{"formula": "Mg2RhGa", "sg": "No. 194", "case": "Si at the Ga position (SiGa), 1/8 substitution", "xc": "DFT (LDA)", "N(E) within ~0.4 eV of E_F [states/eV per atom]": 0.498}